Relaxed structures from a DFT study of these cases:
- a 2-atom Nb cluster on Ta(110)
- a single Nb adatom on Ta(110)
- a 3-atom Nb cluster on Ta(110)
- a 4-atom Nb cluster on Ta(110)
- a 5-atom Nb cluster on Ta(110)
- a 6-atom Nb cluster on Ta(110)

They can include metastable forms and reference structures, such as a clean host or a free molecule. Learned potentials proposed many of the starting structures, and made any amorphous part.

A slab (Nb5Ta96), relaxed in r2SCAN+rVV10 with the first 48 atoms held:
101
Lattice="11.4114 -8.0691 0 7.6076 10.7588 0 0 0 25.5" pbc="T T F"
Ta 7.608 -5.379 2
Ta 10.46 -5.379 2
Ta 3.804 -2.69 2
Ta 6.657 -2.69 2
Ta 9.51 -2.69 2
Ta 12.362 -2.69 2
Ta 0 0 2
Ta 2.853 0 2
Ta 5.706 0 2
Ta 8.559 0 2
Ta 11.411 0 2
Ta 14.264 0 2
Ta 1.902 2.69 2
Ta 4.755 2.69 2
Ta 7.608 2.69 2
Ta 10.46 2.69 2
Ta 13.313 2.69 2
Ta 16.166 2.69 2
Ta 3.804 5.379 2
Ta 6.657 5.379 2
Ta 9.51 5.379 2
Ta 12.362 5.379 2
Ta 5.706 8.069 2
Ta 8.559 8.069 2
Ta 9.51 -6.724 4.329
Ta 5.706 -4.035 4.329
Ta 8.559 -4.035 4.329
Ta 11.411 -4.035 4.329
Ta 1.902 -1.345 4.329
Ta 4.755 -1.345 4.329
Ta 7.608 -1.345 4.329
Ta 10.46 -1.345 4.329
Ta 13.313 -1.345 4.329
Ta 0.951 1.345 4.329
Ta 3.804 1.345 4.329
Ta 6.657 1.345 4.329
Ta 9.51 1.345 4.329
Ta 12.362 1.345 4.329
Ta 15.215 1.345 4.329
Ta 2.853 4.035 4.329
Ta 5.706 4.035 4.329
Ta 8.559 4.035 4.329
Ta 11.411 4.035 4.329
Ta 14.264 4.035 4.329
Ta 4.755 6.724 4.329
Ta 7.608 6.724 4.329
Ta 10.46 6.724 4.329
Ta 6.657 9.414 4.329
Ta 7.592 -5.369 6.641
Ta 10.433 -5.419 6.595
Ta 3.804 -2.69 6.626
Ta 6.649 -2.683 6.643
Ta 12.377 -2.668 6.598
Ta 0.015 -0.011 6.641
Ta 2.862 -0.004 6.643
Ta 11.398 0.009 6.63
Ta 14.249 -0.021 6.598
Ta 16.194 2.729 6.595
Ta 3.817 5.37 6.63
Ta 12.353 5.384 6.643
Ta 8.566 8.062 6.643
Ta 9.487 -2.684 6.662
Ta 5.71 0.007 6.653
Ta 8.552 0.007 6.66
Ta 1.915 2.671 6.662
Ta 4.764 2.686 6.66
Ta 7.608 2.69 6.676
Ta 10.452 2.694 6.66
Ta 13.3 2.709 6.662
Ta 6.664 5.373 6.66
Ta 9.505 5.373 6.653
Ta 5.728 8.063 6.662
Ta 11.348 -4.124 8.737
Ta 15.279 1.434 8.736
Ta 9.509 -6.724 8.893
Ta 5.705 -4.034 8.898
Ta 8.487 -4.016 8.928
Ta 4.744 -1.361 8.874
Ta 1.903 -1.345 8.898
Ta 7.561 -1.318 8.916
Ta 0.993 1.284 8.928
Ta 3.844 1.31 8.916
Ta 6.656 1.343 8.939
Ta 9.499 1.353 8.926
Ta 5.716 4.027 8.926
Ta 8.56 4.036 8.939
Ta 11.371 4.069 8.916
Ta 14.223 4.096 8.928
Ta 7.654 6.698 8.916
Ta 10.472 6.74 8.874
Ta 6.729 9.395 8.928
Ta 10.417 -1.377 8.955
Ta 13.313 -1.345 9.013
Ta 12.379 1.397 8.954
Ta 2.837 3.983 8.955
Ta 4.798 6.757 8.954
Nb 12.087 -3.08 10.898
Nb 14.539 0.389 10.898
Nb 15.115 -2.619 11.001
Nb 11.511 -0.071 11.001
Nb 13.312 -1.345 12.229

A slab (Nb5Ta96), relaxed in RPBE with the first 48 atoms held:
101
Lattice="11.5673 -8.1793 0 7.7115 10.9058 0 0 0 25.8483" pbc="T T F"
Ta 7.712 -5.453 2.027
Ta 10.603 -5.452 2.027
Ta 3.856 -2.727 2.027
Ta 6.748 -2.727 2.027
Ta 9.64 -2.727 2.027
Ta 12.531 -2.727 2.027
Ta 0 0 2.027
Ta 2.892 0 2.027
Ta 5.784 0 2.027
Ta 8.676 0 2.027
Ta 11.567 0 2.027
Ta 14.459 0 2.027
Ta 1.928 2.727 2.027
Ta 4.82 2.727 2.027
Ta 7.712 2.727 2.027
Ta 10.603 2.727 2.027
Ta 13.495 2.727 2.027
Ta 16.387 2.727 2.027
Ta 3.856 5.452 2.027
Ta 6.748 5.452 2.027
Ta 9.64 5.452 2.027
Ta 12.531 5.452 2.027
Ta 5.784 8.179 2.027
Ta 8.676 8.179 2.027
Ta 9.64 -6.816 4.388
Ta 5.784 -4.09 4.388
Ta 8.676 -4.09 4.388
Ta 11.567 -4.09 4.388
Ta 1.928 -1.363 4.388
Ta 4.82 -1.363 4.388
Ta 7.712 -1.363 4.388
Ta 10.603 -1.363 4.388
Ta 13.495 -1.363 4.388
Ta 0.964 1.363 4.388
Ta 3.856 1.363 4.388
Ta 6.748 1.363 4.388
Ta 9.64 1.363 4.388
Ta 12.531 1.363 4.388
Ta 15.423 1.363 4.388
Ta 2.892 4.09 4.388
Ta 5.784 4.09 4.388
Ta 8.676 4.09 4.388
Ta 11.567 4.09 4.388
Ta 14.459 4.09 4.388
Ta 4.82 6.816 4.388
Ta 7.712 6.816 4.388
Ta 10.603 6.816 4.388
Ta 6.748 9.542 4.388
Ta 10.619 -5.473 6.704
Ta 6.72 -2.728 6.705
Ta 9.666 -2.725 6.681
Ta 5.762 0.022 6.741
Ta 8.675 0.018 6.684
Ta 11.594 0.012 6.724
Ta 14.468 0.001 6.73
Ta 7.699 2.728 6.743
Ta 10.617 2.744 6.72
Ta 13.492 2.712 6.731
Ta 16.396 2.707 6.735
Ta 3.854 5.448 6.737
Ta 9.634 5.45 6.74
Ta 15.422 5.439 6.693
Ta 6.745 5.453 6.722
Ta 12.508 5.455 6.734
Ta 5.789 8.179 6.726
Ta 8.678 8.179 6.739
Ta 3.848 -2.721 6.764
Ta 12.554 -2.722 6.77
Ta 2.886 0 6.778
Ta 1.933 2.723 6.762
Ta 4.82 2.724 6.764
Ta 7.718 10.899 6.757
Ta 7.713 -1.376 8.947
Ta 8.677 -4.085 8.974
Ta 13.584 -1.361 9.045
Ta 4.778 -1.326 9.041
Ta 12.571 1.329 9.034
Ta 15.443 1.324 9.031
Ta 9.653 1.417 8.987
Ta 2.938 4.066 9.027
Ta 5.782 4.117 9.011
Ta 8.64 4.099 9.032
Ta 11.525 4.133 9.028
Ta 14.438 4.051 8.998
Ta 4.831 6.828 8.992
Ta 7.712 6.793 8.992
Ta 10.553 6.827 9.024
Ta 6.776 9.499 9.018
Ta 9.62 9.535 9.041
Ta 12.516 -6.818 9.059
Ta 11.584 -4.084 9.065
Ta 10.662 -1.295 9.065
Ta 3.838 1.374 9.058
Ta 6.744 1.377 9.066
Ta 17.309 4.075 9.068
Ta 13.473 6.784 9.101
Nb 8.791 -0.158 10.994
Nb 10.426 -5.389 11.134
Nb 7.702 -5.35 11.113
Nb 6.896 -2.61 11.113
Nb 9.621 -2.838 11.207

A slab (Nb5Ta96), relaxed in PBEsol with the first 48 atoms held:
101
Lattice="11.3674 -8.038 0 7.5783 10.7173 0 0 0 25.4016" pbc="T T F"
Ta 7.579 -5.358 1.992
Ta 10.42 -5.358 1.992
Ta 3.789 -2.68 1.992
Ta 6.631 -2.68 1.992
Ta 9.473 -2.68 1.992
Ta 12.314 -2.68 1.992
Ta 0 0 1.992
Ta 2.842 0 1.992
Ta 5.684 0 1.992
Ta 8.526 0 1.992
Ta 11.367 0 1.992
Ta 14.209 0 1.992
Ta 1.895 2.68 1.992
Ta 4.737 2.68 1.992
Ta 7.579 2.68 1.992
Ta 10.42 2.68 1.992
Ta 13.262 2.68 1.992
Ta 16.104 2.68 1.992
Ta 3.789 5.358 1.992
Ta 6.631 5.358 1.992
Ta 9.473 5.358 1.992
Ta 12.314 5.358 1.992
Ta 5.684 8.038 1.992
Ta 8.526 8.038 1.992
Ta 9.473 -6.698 4.312
Ta 5.684 -4.019 4.312
Ta 8.526 -4.019 4.312
Ta 11.367 -4.019 4.312
Ta 1.895 -1.34 4.312
Ta 4.737 -1.34 4.312
Ta 7.579 -1.34 4.312
Ta 10.42 -1.34 4.312
Ta 13.262 -1.34 4.312
Ta 0.947 1.34 4.312
Ta 3.789 1.34 4.312
Ta 6.631 1.34 4.312
Ta 9.473 1.34 4.312
Ta 12.314 1.34 4.312
Ta 15.156 1.34 4.312
Ta 2.842 4.019 4.312
Ta 5.684 4.019 4.312
Ta 8.526 4.019 4.312
Ta 11.367 4.019 4.312
Ta 14.209 4.019 4.312
Ta 4.737 6.698 4.312
Ta 7.579 6.698 4.312
Ta 10.42 6.698 4.312
Ta 6.631 9.378 4.312
Ta 10.441 -5.384 6.586
Ta 3.778 -2.67 6.646
Ta 6.598 -2.677 6.584
Ta 9.502 -2.681 6.56
Ta 0.01 -0.006 6.642
Ta 5.655 0.026 6.624
Ta 8.522 0.019 6.568
Ta 11.394 0.006 6.609
Ta 14.219 0.002 6.61
Ta 1.904 2.673 6.643
Ta 4.738 2.677 6.646
Ta 7.563 2.682 6.624
Ta 10.432 2.693 6.606
Ta 13.261 2.67 6.616
Ta 16.117 2.662 6.619
Ta 15.156 5.346 6.575
Ta 3.788 5.353 6.618
Ta 6.63 5.36 6.606
Ta 9.467 5.354 6.621
Ta 12.291 5.365 6.615
Ta 5.689 8.037 6.609
Ta 8.527 8.037 6.62
Ta 12.339 -2.68 6.651
Ta 2.833 0 6.661
Ta 8.528 -4.01 8.8
Ta 7.574 -1.354 8.771
Ta 9.492 1.392 8.839
Ta 4.748 6.709 8.843
Ta 7.58 6.678 8.845
Ta 12.305 -6.699 8.911
Ta 11.391 -4.014 8.902
Ta 4.681 -1.297 8.892
Ta 10.488 -1.277 8.899
Ta 13.354 -1.336 8.893
Ta 12.357 1.312 8.886
Ta 15.177 1.303 8.879
Ta 3.77 1.353 8.91
Ta 6.621 1.355 8.916
Ta 2.89 3.996 8.88
Ta 5.682 4.048 8.864
Ta 8.488 4.027 8.88
Ta 14.187 3.98 8.852
Ta 17.013 4.004 8.912
Ta 11.329 4.058 8.879
Ta 10.367 6.71 8.874
Ta 13.233 6.669 8.932
Ta 6.659 9.336 8.87
Ta 9.448 9.366 8.894
Nb 8.615 -0.163 10.797
Nb 10.246 -5.274 10.944
Nb 7.585 -5.241 10.921
Nb 6.764 -2.562 10.905
Nb 9.453 -2.773 11.003

A slab (Nb5Ta96), relaxed in RPBE with the first 48 atoms held:
101
Lattice="11.5673 -8.1793 0 7.7115 10.9058 0 0 0 25.8483" pbc="T T F"
Ta 7.712 -5.453 2.027
Ta 10.603 -5.452 2.027
Ta 3.856 -2.727 2.027
Ta 6.748 -2.727 2.027
Ta 9.64 -2.727 2.027
Ta 12.531 -2.727 2.027
Ta 0 0 2.027
Ta 2.892 0 2.027
Ta 5.784 0 2.027
Ta 8.676 0 2.027
Ta 11.567 0 2.027
Ta 14.459 0 2.027
Ta 1.928 2.727 2.027
Ta 4.82 2.727 2.027
Ta 7.712 2.727 2.027
Ta 10.603 2.727 2.027
Ta 13.495 2.727 2.027
Ta 16.387 2.727 2.027
Ta 3.856 5.452 2.027
Ta 6.748 5.452 2.027
Ta 9.64 5.452 2.027
Ta 12.531 5.452 2.027
Ta 5.784 8.179 2.027
Ta 8.676 8.179 2.027
Ta 9.64 -6.816 4.388
Ta 5.784 -4.09 4.388
Ta 8.676 -4.09 4.388
Ta 11.567 -4.09 4.388
Ta 1.928 -1.363 4.388
Ta 4.82 -1.363 4.388
Ta 7.712 -1.363 4.388
Ta 10.603 -1.363 4.388
Ta 13.495 -1.363 4.388
Ta 0.964 1.363 4.388
Ta 3.856 1.363 4.388
Ta 6.748 1.363 4.388
Ta 9.64 1.363 4.388
Ta 12.531 1.363 4.388
Ta 15.423 1.363 4.388
Ta 2.892 4.09 4.388
Ta 5.784 4.09 4.388
Ta 8.676 4.09 4.388
Ta 11.567 4.09 4.388
Ta 14.459 4.09 4.388
Ta 4.82 6.816 4.388
Ta 7.712 6.816 4.388
Ta 10.603 6.816 4.388
Ta 6.748 9.542 4.388
Ta 10.576 -5.492 6.682
Ta 7.695 -5.441 6.731
Ta 3.856 -2.726 6.719
Ta 6.741 -2.719 6.733
Ta 12.548 -2.703 6.692
Ta 0.017 -0.012 6.731
Ta 2.901 -0.003 6.733
Ta 5.789 0.008 6.747
Ta 11.556 0.008 6.726
Ta 14.443 -0.023 6.692
Ta 16.415 2.766 6.682
Ta 3.867 5.445 6.726
Ta 9.634 5.445 6.747
Ta 12.522 5.456 6.733
Ta 8.682 8.172 6.733
Ta 9.62 -2.722 6.751
Ta 8.673 0.006 6.753
Ta 1.939 2.709 6.751
Ta 4.827 2.726 6.753
Ta 7.712 2.726 6.767
Ta 10.597 2.727 6.753
Ta 13.484 2.744 6.751
Ta 6.751 5.447 6.753
Ta 5.803 8.175 6.751
Ta 11.506 -4.176 8.853
Ta 15.484 1.449 8.853
Ta 9.639 -6.816 8.992
Ta 5.782 -4.088 9.004
Ta 8.608 -4.069 9.03
Ta 1.93 -1.364 9.004
Ta 4.809 -1.378 8.985
Ta 7.67 -1.337 9.022
Ta 1.006 1.306 9.03
Ta 3.894 1.333 9.022
Ta 6.751 1.368 9.044
Ta 9.64 1.363 9.043
Ta 5.783 4.09 9.043
Ta 8.672 4.084 9.044
Ta 11.529 4.12 9.022
Ta 14.418 4.147 9.031
Ta 7.753 6.79 9.022
Ta 10.614 6.831 8.985
Ta 6.816 9.522 9.03
Ta 10.568 -1.401 9.082
Ta 12.555 1.409 9.082
Ta 2.869 4.044 9.081
Ta 4.855 6.854 9.081
Ta 13.495 -1.363 9.157
Nb 12.265 -3.104 11.056
Nb 14.726 0.377 11.056
Nb 15.318 -2.652 11.158
Nb 11.673 -0.074 11.158
Nb 13.495 -1.364 12.409

A slab (Nb5Ta96), relaxed in PBEsol with the first 48 atoms held:
101
Lattice="11.3674 -8.038 0 7.5783 10.7173 0 0 0 25.4016" pbc="T T F"
Ta 7.579 -5.358 1.992
Ta 10.42 -5.358 1.992
Ta 3.789 -2.68 1.992
Ta 6.631 -2.68 1.992
Ta 9.473 -2.68 1.992
Ta 12.314 -2.68 1.992
Ta 0 0 1.992
Ta 2.842 0 1.992
Ta 5.684 0 1.992
Ta 8.526 0 1.992
Ta 11.367 0 1.992
Ta 14.209 0 1.992
Ta 1.895 2.68 1.992
Ta 4.737 2.68 1.992
Ta 7.579 2.68 1.992
Ta 10.42 2.68 1.992
Ta 13.262 2.68 1.992
Ta 16.104 2.68 1.992
Ta 3.789 5.358 1.992
Ta 6.631 5.358 1.992
Ta 9.473 5.358 1.992
Ta 12.314 5.358 1.992
Ta 5.684 8.038 1.992
Ta 8.526 8.038 1.992
Ta 9.473 -6.698 4.312
Ta 5.684 -4.019 4.312
Ta 8.526 -4.019 4.312
Ta 11.367 -4.019 4.312
Ta 1.895 -1.34 4.312
Ta 4.737 -1.34 4.312
Ta 7.579 -1.34 4.312
Ta 10.42 -1.34 4.312
Ta 13.262 -1.34 4.312
Ta 0.947 1.34 4.312
Ta 3.789 1.34 4.312
Ta 6.631 1.34 4.312
Ta 9.473 1.34 4.312
Ta 12.314 1.34 4.312
Ta 15.156 1.34 4.312
Ta 2.842 4.019 4.312
Ta 5.684 4.019 4.312
Ta 8.526 4.019 4.312
Ta 11.367 4.019 4.312
Ta 14.209 4.019 4.312
Ta 4.737 6.698 4.312
Ta 7.579 6.698 4.312
Ta 10.42 6.698 4.312
Ta 6.631 9.378 4.312
Ta 10.394 -5.396 6.565
Ta 7.563 -5.348 6.61
Ta 3.789 -2.679 6.601
Ta 6.625 -2.671 6.614
Ta 9.452 -2.671 6.63
Ta 12.33 -2.658 6.573
Ta 0.015 -0.011 6.61
Ta 2.852 -0.003 6.614
Ta 5.689 0.008 6.628
Ta 8.521 0.008 6.636
Ta 11.353 0.01 6.608
Ta 14.194 -0.021 6.573
Ta 1.909 2.662 6.63
Ta 4.746 2.678 6.636
Ta 10.411 2.681 6.636
Ta 13.247 2.696 6.63
Ta 16.13 2.716 6.565
Ta 3.803 5.349 6.608
Ta 6.636 5.351 6.636
Ta 9.468 5.351 6.628
Ta 12.305 5.362 6.614
Ta 5.705 8.03 6.63
Ta 8.532 8.03 6.614
Ta 7.578 2.679 6.654
Ta 11.305 -4.107 8.7
Ta 15.219 1.427 8.7
Ta 9.473 -6.698 8.846
Ta 4.726 -1.355 8.836
Ta 10.431 6.713 8.836
Ta 5.684 -4.019 8.853
Ta 8.46 -3.999 8.878
Ta 10.379 -1.371 8.922
Ta 1.895 -1.34 8.853
Ta 7.535 -1.313 8.874
Ta 0.988 1.284 8.878
Ta 3.829 1.308 8.874
Ta 6.633 1.342 8.897
Ta 9.467 1.344 8.895
Ta 12.33 1.389 8.922
Ta 2.826 3.97 8.922
Ta 5.69 4.015 8.895
Ta 8.524 4.017 8.897
Ta 11.327 4.051 8.874
Ta 14.168 4.074 8.878
Ta 4.778 6.73 8.922
Ta 7.622 6.671 8.874
Ta 6.697 9.358 8.878
Ta 13.262 -1.34 8.987
Nb 12.049 -3.055 10.856
Nb 14.475 0.376 10.856
Nb 15.055 -2.607 10.959
Nb 11.469 -0.072 10.959
Nb 13.262 -1.34 12.187

A slab (Nb6Ta96, net moment 0.7 μB), relaxed in r2SCAN+rVV10 with the first 48 atoms held:
102
Lattice="11.4114 -8.0691 0 7.6076 10.7588 0 0 0 25.5" pbc="T T F"
Ta 7.608 -5.379 2
Ta 10.46 -5.379 2
Ta 3.804 -2.69 2
Ta 6.657 -2.69 2
Ta 9.51 -2.69 2
Ta 12.362 -2.69 2
Ta 0 0 2
Ta 2.853 0 2
Ta 5.706 0 2
Ta 8.559 0 2
Ta 11.411 0 2
Ta 14.264 0 2
Ta 1.902 2.69 2
Ta 4.755 2.69 2
Ta 7.608 2.69 2
Ta 10.46 2.69 2
Ta 13.313 2.69 2
Ta 16.166 2.69 2
Ta 3.804 5.379 2
Ta 6.657 5.379 2
Ta 9.51 5.379 2
Ta 12.362 5.379 2
Ta 5.706 8.069 2
Ta 8.559 8.069 2
Ta 9.51 -6.724 4.329
Ta 5.706 -4.035 4.329
Ta 8.559 -4.035 4.329
Ta 11.411 -4.035 4.329
Ta 1.902 -1.345 4.329
Ta 4.755 -1.345 4.329
Ta 7.608 -1.345 4.329
Ta 10.46 -1.345 4.329
Ta 13.313 -1.345 4.329
Ta 0.951 1.345 4.329
Ta 3.804 1.345 4.329
Ta 6.657 1.345 4.329
Ta 9.51 1.345 4.329
Ta 12.362 1.345 4.329
Ta 15.215 1.345 4.329
Ta 2.853 4.035 4.329
Ta 5.706 4.035 4.329
Ta 8.559 4.035 4.329
Ta 11.411 4.035 4.329
Ta 14.264 4.035 4.329
Ta 4.755 6.724 4.329
Ta 7.608 6.724 4.329
Ta 10.46 6.724 4.329
Ta 6.657 9.414 4.329
Ta 10.473 -5.413 6.623
Ta 6.621 -2.69 6.623
Ta 9.517 -2.679 6.589
Ta 12.385 -2.678 6.617
Ta 8.562 0.026 6.617
Ta 11.435 0.033 6.629
Ta 14.284 0.014 6.632
Ta 7.59 2.69 6.649
Ta 10.467 2.713 6.633
Ta 13.303 2.675 6.639
Ta 16.174 2.66 6.636
Ta 3.81 5.363 6.649
Ta 6.655 5.378 6.631
Ta 9.501 5.382 6.642
Ta 12.332 5.377 6.637
Ta 15.207 5.367 6.598
Ta 5.711 8.062 6.642
Ta 8.559 8.07 6.64
Ta 2.851 -0.003 6.689
Ta 5.684 0.023 6.65
Ta 1.931 2.677 6.65
Ta 4.755 2.69 6.693
Ta 11.4 8.075 6.669
Ta 7.617 10.749 6.669
Ta 11.409 -4.063 8.832
Ta 7.582 -1.357 8.832
Ta 8.549 -4.049 8.862
Ta 4.71 -1.313 8.932
Ta 13.403 -1.308 8.884
Ta 0.996 1.312 8.932
Ta 15.265 1.305 8.941
Ta 9.515 1.441 8.884
Ta 14.234 3.991 8.869
Ta 5.722 4.058 8.935
Ta 8.52 4.069 8.912
Ta 11.357 4.067 8.941
Ta 4.8 6.699 8.912
Ta 7.599 6.712 8.891
Ta 10.404 6.735 8.921
Ta 6.686 9.363 8.921
Ta 9.496 9.395 8.939
Ta 10.522 -1.258 9.004
Ta 3.802 1.342 8.988
Ta 6.635 1.365 8.954
Ta 12.369 1.354 8.954
Ta 2.879 4.021 8.954
Ta 17.087 3.986 8.971
Ta 13.278 6.679 8.971
Nb 12.202 -2.671 10.86
Nb 8.629 -0.145 10.86
Nb 15.207 5.363 10.926
Nb 10.453 -5.261 10.969
Nb 6.772 -2.658 10.968
Nb 9.454 -2.768 11.109

A slab (Nb6Ta96), relaxed in r2SCAN+rVV10 with the first 48 atoms held:
102
Lattice="11.4114 -8.0691 0 7.6076 10.7588 0 0 0 25.5" pbc="T T F"
Ta 7.608 -5.379 2
Ta 10.46 -5.379 2
Ta 3.804 -2.69 2
Ta 6.657 -2.69 2
Ta 9.51 -2.69 2
Ta 12.362 -2.69 2
Ta 0 0 2
Ta 2.853 0 2
Ta 5.706 0 2
Ta 8.559 0 2
Ta 11.411 0 2
Ta 14.264 0 2
Ta 1.902 2.69 2
Ta 4.755 2.69 2
Ta 7.608 2.69 2
Ta 10.46 2.69 2
Ta 13.313 2.69 2
Ta 16.166 2.69 2
Ta 3.804 5.379 2
Ta 6.657 5.379 2
Ta 9.51 5.379 2
Ta 12.362 5.379 2
Ta 5.706 8.069 2
Ta 8.559 8.069 2
Ta 9.51 -6.724 4.329
Ta 5.706 -4.035 4.329
Ta 8.559 -4.035 4.329
Ta 11.411 -4.035 4.329
Ta 1.902 -1.345 4.329
Ta 4.755 -1.345 4.329
Ta 7.608 -1.345 4.329
Ta 10.46 -1.345 4.329
Ta 13.313 -1.345 4.329
Ta 0.951 1.345 4.329
Ta 3.804 1.345 4.329
Ta 6.657 1.345 4.329
Ta 9.51 1.345 4.329
Ta 12.362 1.345 4.329
Ta 15.215 1.345 4.329
Ta 2.853 4.035 4.329
Ta 5.706 4.035 4.329
Ta 8.559 4.035 4.329
Ta 11.411 4.035 4.329
Ta 14.264 4.035 4.329
Ta 4.755 6.724 4.329
Ta 7.608 6.724 4.329
Ta 10.46 6.724 4.329
Ta 6.657 9.414 4.329
Ta 10.481 -5.396 6.608
Ta 6.628 -2.694 6.605
Ta 9.539 -2.685 6.605
Ta 5.686 0.016 6.608
Ta 8.564 0.018 6.6
Ta 11.446 -0.001 6.636
Ta 14.277 0.002 6.635
Ta 7.596 2.705 6.65
Ta 10.468 2.701 6.637
Ta 13.306 2.679 6.637
Ta 16.178 2.675 6.65
Ta 6.652 5.38 6.634
Ta 9.497 5.378 6.635
Ta 12.328 5.38 6.636
Ta 15.211 5.362 6.6
Ta 5.711 8.068 6.634
Ta 12.385 -2.694 6.671
Ta 0.009 -0.004 6.664
Ta 2.833 0.007 6.681
Ta 1.923 2.682 6.681
Ta 4.746 2.693 6.664
Ta 3.803 5.372 6.654
Ta 8.56 8.076 6.654
Ta 11.389 8.074 6.671
Ta 8.553 -4.012 8.831
Ta 7.614 -1.368 8.83
Ta 11.425 -4.019 8.935
Ta 4.742 -1.36 8.935
Ta 10.524 -1.286 8.947
Ta 13.402 -1.341 8.926
Ta 12.399 1.31 8.925
Ta 15.228 1.316 8.928
Ta 9.543 1.393 8.883
Ta 2.887 4.023 8.949
Ta 14.231 3.987 8.883
Ta 5.679 4.07 8.903
Ta 8.546 4.064 8.928
Ta 11.374 4.07 8.925
Ta 4.769 6.742 8.891
Ta 7.593 6.707 8.891
Ta 10.372 6.721 8.927
Ta 13.25 6.665 8.947
Ta 6.683 9.379 8.903
Ta 9.475 9.426 8.949
Ta 12.343 -6.718 8.951
Ta 3.824 1.338 8.951
Ta 6.715 1.335 8.954
Ta 17.059 4.045 8.954
Nb 10.25 -5.263 11.001
Nb 7.544 -5.213 10.97
Nb 8.623 -0.166 10.969
Nb 5.916 -0.117 11
Nb 9.485 -2.792 11.073
Nb 6.681 -2.586 11.073

A slab (Nb6Ta96), relaxed in r2SCAN+rVV10 with the first 48 atoms held:
102
Lattice="11.4114 -8.0691 0 7.6076 10.7588 0 0 0 25.5" pbc="T T F"
Ta 7.608 -5.379 2
Ta 10.46 -5.379 2
Ta 3.804 -2.69 2
Ta 6.657 -2.69 2
Ta 9.51 -2.69 2
Ta 12.362 -2.69 2
Ta 0 0 2
Ta 2.853 0 2
Ta 5.706 0 2
Ta 8.559 0 2
Ta 11.411 0 2
Ta 14.264 0 2
Ta 1.902 2.69 2
Ta 4.755 2.69 2
Ta 7.608 2.69 2
Ta 10.46 2.69 2
Ta 13.313 2.69 2
Ta 16.166 2.69 2
Ta 3.804 5.379 2
Ta 6.657 5.379 2
Ta 9.51 5.379 2
Ta 12.362 5.379 2
Ta 5.706 8.069 2
Ta 8.559 8.069 2
Ta 9.51 -6.724 4.329
Ta 5.706 -4.035 4.329
Ta 8.559 -4.035 4.329
Ta 11.411 -4.035 4.329
Ta 1.902 -1.345 4.329
Ta 4.755 -1.345 4.329
Ta 7.608 -1.345 4.329
Ta 10.46 -1.345 4.329
Ta 13.313 -1.345 4.329
Ta 0.951 1.345 4.329
Ta 3.804 1.345 4.329
Ta 6.657 1.345 4.329
Ta 9.51 1.345 4.329
Ta 12.362 1.345 4.329
Ta 15.215 1.345 4.329
Ta 2.853 4.035 4.329
Ta 5.706 4.035 4.329
Ta 8.559 4.035 4.329
Ta 11.411 4.035 4.329
Ta 14.264 4.035 4.329
Ta 4.755 6.724 4.329
Ta 7.608 6.724 4.329
Ta 10.46 6.724 4.329
Ta 6.657 9.414 4.329
Ta 10.478 -5.355 6.619
Ta 3.809 -2.682 6.643
Ta 6.655 -2.69 6.639
Ta 9.506 -2.689 6.646
Ta 12.345 -2.714 6.61
Ta 2.853 -0.002 6.639
Ta 5.707 0.002 6.624
Ta 8.553 0.005 6.642
Ta 11.387 -0.031 6.626
Ta 14.27 0.009 6.635
Ta 1.904 2.687 6.646
Ta 4.761 2.686 6.642
Ta 7.609 2.692 6.648
Ta 13.314 2.704 6.612
Ta 16.141 2.654 6.639
Ta 3.783 5.346 6.626
Ta 5.718 8.074 6.612
Ta 7.608 -5.367 6.659
Ta 0.012 0.005 6.659
Ta 10.455 2.707 6.651
Ta 6.675 5.38 6.651
Ta 9.519 5.393 6.68
Ta 12.369 5.398 6.658
Ta 8.574 8.081 6.657
Ta 9.542 -6.679 8.805
Ta 12.237 1.409 8.821
Ta 4.857 6.627 8.821
Ta 5.688 -3.991 8.924
Ta 8.547 -3.995 8.931
Ta 11.456 -3.972 8.913
Ta 7.606 -1.365 8.898
Ta 13.302 -1.361 8.902
Ta 1.949 -1.347 8.923
Ta 4.775 -1.316 8.876
Ta 10.401 -1.308 8.934
Ta 0.992 1.347 8.931
Ta 3.785 1.337 8.898
Ta 6.647 1.331 8.883
Ta 9.444 1.373 8.921
Ta 2.908 3.991 8.934
Ta 5.754 3.982 8.92
Ta 8.548 4.019 8.935
Ta 11.377 4.13 8.924
Ta 7.709 6.724 8.924
Ta 10.49 6.766 8.944
Ta 14.288 4.066 8.961
Ta 6.679 9.447 8.961
Ta 15.08 1.154 9.176
Nb 13.291 2.783 10.995
Nb 16.314 2.899 10.951
Nb 5.801 8.079 10.995
Nb 14.928 -1.383 11.133
Nb 12.739 0.165 11.133
Nb 15.035 1.09 12.211
